With DFT-PBEsol, we obtain for BeAg2I4 (I-42m) an incompressibility of 18 GPa. With SevenNet-0 (machine-learned potential), we obtain for BaPdIn (P6̄2m, #189) an incompressibility of 38 GPa. Calculations on substitutional Ir on the Pt site in L10 CoPt (doped with 12.5% iridium) with DFT (LDA) yield a DOS within ~0.4 eV of E_F of 1.366 states/eV per atom, a spin polarization P close to the Fermi level of -33.08 %, a net magnetic moment of the simulation cell (spin only) of 16.8 μB and a highest spin magnetic moment among all atomic sites of 1.697 μB. With DFT-HSE06, we obtain for a (001) slab of Al₂GeO₅ (Cmcm, #63) (9.4 Å thick layer) a calculated minimum direct energy gap of 6.065 eV. With DFT-PBEsol, we obtain for CsFeI₂Br (C2/m, #12) a shear sound speed (polycrystalline) of 0.867 km/s and a θ_D from elastic constants of 84.71 K. Calculations on Cr substituting for Co in Na2CoSe2 (Ibam) (1 in 6) with DFT-r2SCAN (remark: not the ground state) yield a DOS within ~0.4 eV of E_F of 0.196 states/eV per atom, a spin polarization P close to the Fermi level of -20.95 %, a net magnetic moment of the simulation cell (spin only) of 17 μB and a highest spin magnetic moment among all atomic sites of 2.917 μB. Calculations on K3Cl2I (P-3m1) with DFT-PBEsol yield a θ_D from elastic constants of 187.0 K. Calculations on the (010) surface of Sr3Al2Ge2 (Immm) (9.6 Å film) with HISS yield a workfunction of 3.24 eV. With PET-OMat-S (machine-learned potential), we obtain for Ga substituting for Ge in Co6BGe2 (P-62m) (1 in 6) a substitution energy E_sub of 0.02 eV. Calculations on a (100) slab of LaZn₃Si (I4mm, #107) (8.3 Å thick layer) with vdW-DF2 yield a workfunction of 3.32 eV. Calculations on a (0001) slab of MnPt₂Sn₄ (R3̄m, #166) (9.1 Å thick layer) with PBEsol+DMFT yield a largest long-lived d-shell local moment in the paramagnetic state of 3.687 μB and a largest instantaneous d-electron local moment of 3.807 μB. Calculations on a (010) slab of Ca₂RhGeSn (C2/m, #12) (8.8 Å thick layer) with DFT-r2SCAN yield an average distance from each atom to its closest neighbor of 2.696 angstrom, an extent of the slab's atomic coordinates along the surface normal of 7.388 angstrom and a minimum atomic pair distance r_min of 2.355 angstrom. With v2-sregTM, we obtain for a (110) slab of MgZr₂Rh (P4mm, #99) (9.1 Å thick layer) a workfunction of 3.96 eV. Calculations on Ti3TaGe2Si6 (C222) with DFT (LDA) yield a DOS within ~0.4 eV of E_F of 0.296 states/eV per atom. Calculations on substitutional Hf on the Nb site in NbRh (P4/mmm, #123) (1 of 16 replaced) with DFT-r2SCAN yield a DOS within ~0.4 eV of E_F of 0.824 states/eV per atom. With PET-MAD-S 1.6 (machine-learned potential), we obtain for a neutral Rh monovacancy (5-fold site) in MgLa₂Rh₃Ge₄ (P4̄m2, #115) (30-atom cell, chemical potentials of the pure elements) a defect formation enthalpy ΔH_f of 1.47 eV. With DFT-HSE06, we obtain for In2Al6AsSb7 (P3m1) a calculated largest energy gap near the Fermi level of 0.606 eV and a calculated energy of the lowest unoccupied state relative to the highest occupied state of 0.606 eV. With r2SCAN+D3(BJ), we obtain for Sb substituting for S (site 2 of 3) in Hf3Sn2S3Se7 (P3m1) (1 in 9) a substitution energy E_sub of 3.58 eV. With DFT-HSE06, we obtain for Rb3TlLa2In2O8 (C2/m) an average distance d_avg from Rb to the 6 nearest atoms of 2.902 angstrom and an average distance d_avg from Tl to the 6 nearest atoms of 2.968 angstrom. Calculations on substitutional Sn on the Sc site in a sheet of ScPS₄ (1 of 6 replaced) with DFT (LDA) (remark: doubtful: it includes the strain energy of another functional's geometry) yield a substitution energy E_sub of 4.85 eV. With HISS, we obtain for Pt₅TlP (P4/mmm, #123) a DOS within ~0.4 eV of E_F of 0.156 states/eV per atom. With PET-OMat-S (machine-learned potential), we obtain for Ba₃Sc₂Bi₄ (C2/m, #12) (remark: without LO-TO splitting) a maximum zone-center phonon frequency (no LO-TO splitting) of 228 cm-1. With PET-OMAD-S+D3(BJ) (machine-learned potential), we obtain for In substituting for Hg (site 1 of 3) in MgHg3Zn2Te6 (P3m1) (1 in 9) a substitution energy E_sub of -0.29 eV. With DFT-r2SCAN, we obtain for substitutional Y on the La site (next to 1 Ga and 7 Zn) in La₄Zn₃Ga (R3̄m, #166) (1 of 16 replaced) an a of 5.295 angstrom, a unit-cell edge length c of 25.99 angstrom, a mean distance between the dopant and its 8 nearest neighbours of 3.140 angstrom and an atomic volume change ΔΩ/Ω_0 of -0.900 %.